formula, symmetry, case, method, remark, result
niobium monoxide (NbO), Pm3̄m, "neutral niobium vacancy defect, periodic cell with 24 atoms", r²SCAN+rVV10, -, average DOS within approximately ±0.4 eV of the Fermi level 0.334 states/eV per atom
InGa₂P₂As, Cm, "neutral indium vacancy defect, 36-atom supercell, elemental reference states", DFT-LDA, doubtful: it includes the strain energy of another functional's geometry, E_form 4.1 eV
GaAl₃N₃P, P3m1, "(112̄0) slab, 6.6-Å-thick slab", MACE-MPA-0 (machine-learned potential), -, specific surface energy 1.1 J/m^2
Cu₄TiS₄, I4̄2m, "(001) slab, 20.9-Å-thick slab", GGA-PBEsol, -, average distance from each atom to its closest neighbor 2.286 angstrom; vertical distance between the film's topmost and bottommost nuclei 18.51 angstrom; minimum interatomic distance 2.265 angstrom